Co (P63/mmc), freestanding 3.96-nm-thick (0001)-oriented thin film, 20-atomic-layer-thick film by GGA-PBEsol => optimized spacing between layers 1 and 2, counted from the top surface 1.924 Å, optimized spacing between layers 2 and 3, counted from the top surface 2.013 Å, optimized spacing between layers 3 and 4, counted from the top surface 1.968 Å
hydroxylated (101) face of α-cristobalite SiO2 with 4.9 OH nm⁻² present as single silanols, band of the Si-O stretch of OH bonded to Hf and Si (one mode per cell) at the reacting site after the step O-H* + HfBr4 → O-HfBr3* + HBr, 1.6 nm² supercell by r²SCAN+rVV10 (remark: such values missed their lab check in r2SCAN+rVV10; the product may have lower forms; less sure, as it couples to atoms that were held) => harmonic frequency 824 cm⁻¹, harmonic vibrational frequency upon H-to-D isotopic substitution 808 cm⁻¹
Br-substituted β-Si3N4(0001) (rearranged, initially clean, 1.3 N replaced per nm², 3 Br per replaced N), surface unit cell of 1.50 nm² by r²SCAN+rVV10 (remark: a rebuilt layer, which a real surface needn't reach) => E_vac(modified) − E_vac(unmodified), each relative to the potential deep in the slab 0.23 eV
monoclinic ZrO2 (P21/c), Ga on Zr's site next to N on O's site, charge +1, spin 1/2, on the O site with 3 Zr at a mean 2.09 Å, about C1 symmetry, nucleus: O with 3 Zr at 2.03 to 2.19 Å, 2.84 Å from the atom with the most spin by r²SCAN on HSE06 geometries (remark: this charge is never the stable one; in a test radical the isotropic part was over 25% off the all-electron value) => isotropic ¹⁷O hyperfine constant A_iso -7.86 MHz, anisotropic ¹⁷O hyperfine coupling constant b (A∥ = a + 2b) -3.79 MHz
gas-phase dissociative ionization e⁻ + InMe(OSiMe3) → In(OSiMe3) + CH3⁺ + 2 e⁻ by CCSD(T)//ωB97X-D3(BJ) (remark: not checked against measurements) => thermochemical threshold at 0 K 10.30 eV
amorphous In-Ga-Zn oxide (In:Ga:Zn = 1:1:2), Zn atom (neighbours O at 1.90, 1.99, 2.04 and 2.04 Å; nearest metal Ga at 2.62 Å; 2.44 Å from the defect) at interstitial H (charge +1; as a hydroxyl; nearest metals Zn at 2.4 Å, Zn at 2.6 Å, Zn at 2.8 Å, Ga at 2.9 Å and In at 3.0 Å) by r2SCAN meta-GGA (remark: such values missed their lab check; a learned potential made the glass; includes a lasting rearrangement of the glass) => zinc-67 quadrupolar coupling C_Q -20.7 MHz, electric field gradient asymmetry parameter 0.75
fluorinated monoclinic HfO2(-111), with 18.3 F per nm², reaction HfH* + F* + H2(g) → HfH2* + HF(g) at a top Hf atom (originally bonded to 6 F; already out on the surface, 6.3 Å from its lattice site), in a rebuilt form of the surface, 1.31 nm² cell by r²SCAN+rVV10 (remark: not checked against measurements; includes a rearrangement of the surface; the surface has many rebuilt forms, and lower ones may exist; the surface is metastable, as it has a lower form) => energy change on ligand uptake 1.98 eV
amorphous 4:1:1 indium-gallium-zinc oxide, O atom (bonded to 4 In; 2.85 Å from the defect) at an O vacancy holding one H (charge -1; as H on metal; the missing O was bonded to 4 In; nearest metals In at 1.9 Å, In at 1.9 Å, In at 2.2 Å, In at 2.7 Å and In at 3.9 Å) by r2SCAN meta-GGA (remark: not checked against measurements; a learned potential made the glass; it may ionize in a larger cell; metals trap two of the electrons, and in HSE06 such forms are almost never as stable as charge +1; without the cell's charged background, about 0.2 eV higher per unit of positive charge; with the core hole its sign may differ) => ΔE_B(O 1s, initial state) with respect to the pristine-film O average -0.03 eV, initial-state oxygen 1s core-electron binding energy minus that of the same atom without the defect -0.13 eV
amorphous In-Ga-Zn oxide (In:Ga:Zn = 1:3:2), O atom (bonded to 1 In, 1 Ga and 2 Zn; 3.36 Å from the defect) at an O vacancy (charge 0; the missing O was bonded to 1 In and 2 Ga; nearest metals Ga at 1.8 Å, In at 1.8 Å, Ga at 2.8 Å, Ga at 3.3 Å and Zn at 3.3 Å) by r2SCAN meta-GGA (remark: such values missed their lab check; a learned potential made the glass) => ¹⁷O C_Q -2.88 MHz, electric field gradient asymmetry parameter 0.52
amorphous In-Zn oxide (In:Zn = 1:5), O atom (bonded to 3 Zn; to 4 Zn without the defect; 3.89 Å from the defect) at interstitial H (charge +1; as a hydroxyl; nearest metals Zn at 2.2 Å, Zn at 2.3 Å, Zn at 2.4 Å, Zn at 2.5 Å and Zn at 2.6 Å) by HSE06 on r²SCAN geometries (remark: such values missed their lab check; a learned potential made the glass) => ¹⁷O C_Q 3.40 MHz
zinc-blende GaP, point defect Ta(Ga), in the q = +2 charge state by r2SCAN meta-GGA => average net Bader charge of 4 phosphorus atoms at a distance of 2.4 Å from the defect centre -0.93 e, average net Bader charge of 12 gallium atoms at a distance of 3.9 Å from the defect centre 0.80 e
C (Fd-3m), B on C's site next to Be on C's site, charge 0, spin 1/2, about Cs symmetry, nucleus: C with 4 C at 1.50 to 1.55 Å, 1.5 Å from the atom with the most spin, mean of 2 alike by PBEsol on HSE06 geometries (remark: probably depends on the cell's size) => isotropic ¹³C hyperfine coupling constant -3.85 MHz, dipolar part of the ¹³C hyperfine interaction, (A∥ − A_iso)/2 2.33 MHz, atomic spin population (Voronoi partitioning) 0.013 electrons
InAs:Ti (F-43m, N_Ti = 5.6×10²⁰ cm⁻³, 3.12% of In sites), periodic charge-neutral dopants, lattice of the undoped crystal from vdW-corrected r2SCAN (rVV10), site point group -42m, no spin-orbit coupling by TASK on r²SCAN geometries (remark: not checked against measurements; another form is close in energy, and other methods may prefer it) => atom-projected weight of Ti at the conduction band edge E_C 0.5 %, spin splitting at the bottom of the conduction band (E_minority − E_majority) 0.020 eV
adsorbate-free W (110) facet, I atom (bonded to C, and to 2 W of the surface) of intact adsorbed EtI, at a coverage of 0.88/nm² by RPBE ΔSCF on r²SCAN+rVV10 geometries (remark: not checked against measurements; at best metastable, as a reacted form is lower) => core-level I 3d5/2 binding-energy shift (relative to I bonded to C in gaseous EtI, after adding the adsorbate-free surface's work function) -0.86 eV
baddeleyite-type HfO2, point defect Ir(i), charge 0, spin 1/2, about C1 symmetry, nucleus: Hf with 7 O at 2.11 to 2.25 Å and 1 Ir at 2.51 Å, 2.51 Å from the atom with the most spin by HSE06 hybrid DFT (remark: hardly checked against measurements for such a metal; this charge is never the stable one; the isotropic part lacks core polarization) => ¹⁷⁷Hf HFC principal value A_ii (lowest in magnitude) -11.3 MHz, ¹⁷⁷Hf HFC principal value A_ii (second largest in magnitude) -11.5 MHz, principal component of A(¹⁷⁷Hf) with the largest absolute value -13.9 MHz
Zn at the Σ9 symmetric tilt GB in fcc Cu with boundary plane (114) and tilt axis [1-10], 0.92 solute atoms/nm² by RPBE (remark: the same calculation in r2SCAN missed its lab check; a lower structure may exist) => E_seg at the most stable site (reference: most stable site in bulk Cu, negative = bound) -0.08 eV
interstitial O in amorphous In-Ga-Zn oxide (In:Ga:Zn = 3:1:1), at a site where it rests at charge 0 as a peroxide ion, with O bonded to Zn at 2.00 Å, In at 2.19 Å, In at 2.21 Å, and O bonded to In at 2.33 Å, In at 2.42 Å, Zn at 2.50 Å, In at 2.55 Å by HSE06 (relaxed in HSE06) (remark: a learned potential made the glass; not checked against measurements, and a related check on crystals missed; one site in one model; includes a lasting rearrangement of the glass) => E_CBM - E(-/2-) 0.89 eV, E(0/2-) - E_VBM 1.45 eV, E(-/2-) - E_VBM 1.31 eV
amorphous 3:2:1 indium-gallium-zinc oxide, O atom (of a hydroxyl; neighbours Ga at 2.04 Å (which has 5 O), In at 2.19 Å (6 O), In at 2.27 Å (4 O); H at 0.983 Å; 0.98 Å from the defect) at interstitial H (charge -1; as a hydroxyl; nearest metals Ga at 2.5 Å, Ga at 2.6 Å, Ga at 2.6 Å, In at 2.8 Å and In at 2.8 Å) by r2SCAN meta-GGA (remark: not checked against measurements; a learned potential made the glass; it may ionize in a larger cell; metals trap two of the electrons, and in HSE06 such forms are almost never as stable as charge +1; includes a lasting rearrangement of the glass; without the cell's charged background, about 0.2 eV higher per unit of positive charge; with the core hole its sign may differ) => ΔE_B(O 1s, initial state) with respect to the pristine-film O average 1.20 eV, initial-state oxygen 1s core-electron binding energy minus that of the same atom without the defect 1.28 eV
first intermediate in the aqueous cleavage of the Si-N bond of Si(NH2)(OH)2-NH2 (a cluster model of silicon nitride) by HO2⁻ (keeping its O-O bond), 3 further explicit waters, etchant at 1 mol/L, associative path; at this point: adduct by ωB97M-V/SMD//B3LYP-D4 => Si-N Wiberg bond order (bond to the leaving group) 0.71, IAO charge on the central Si atom 1.78 e, IAO charge on the leaving N -1.00 e
Cl–H bond cleavage in adsorbed HCl, leaving Cl* and H*, on Ti5Si3(0001) with mixed Si/Ti termination by optB88-vdW//rev-vdW-DF2 (remark: not checked against measurements; the program warned about an electronic state) => energy change of the surface reaction, each species adsorbed on its own -3.68 eV
interstitial O near the interface of amorphous Al2O3 on amorphous In3GaZn2O8, 7.3 Å into the amorphous In3GaZn2O8 from interface 2, bonded to 1 In + 1 O + 1 Zn at charge +2, bonded to 2 In + 2 Zn at charge -2 by HSE06 hybrid DFT (remark: one site in one model; this method missed its lab check) => A_iso(17O) of the atom with the highest spin population, q = +1 -55.2 MHz
alpha-Al2O3, point defect Rh(Al), charge +1, spin 1/2, about C1 symmetry, nucleus: O with 3 Al at 1.89 to 2.05 Å and 1 Rh at 1.98 Å, 1.98 Å from the atom with the most spin, mean of 2 alike by HSE06 hybrid DFT => isotropic ¹⁷O hyperfine constant A_iso -1.81 MHz, anisotropic ¹⁷O hyperfine coupling constant b (A∥ = a + 2b) -4.94 MHz, oxygen-17 quadrupole coupling constant (QCC) -4.31 MHz, asymmetry parameter η 0.82, atomic spin population (Voronoi partitioning) 0.020 electrons, PAW-sphere p spin population of the atom 0.014 electrons
product adduct in the gas-phase ligand-exchange reaction of Hf(CH3O)2(CH3)2 with Al(CH3)3 to give Hf(CH3O)(CH3)3 and Al(CH3O)(CH3)2, singlet spin state by ωB97X-D3(BJ) => S_rel (298 K, 1 bar, separated reactants as zero) -189.8 J/(mol K), r(O–Al) for the extra bond linking the two reactants 1.84 Å, Mayer bond order for the additional inter-reactant O-Al bond 0.60, Hirshfeld group charge Q of the atoms originating from the first reactant 0.16 e
adsorbed Al(CH3)3 on Mo(321) with preadsorbed N(CH3)2 at 3.6 per nm², 1.11 nm² surface supercell by rev-vdW-DF2 (remark: a rough estimate, and no saddle) => energy cost of forcing the molecule through the layer, with respect to the gas 0.54 eV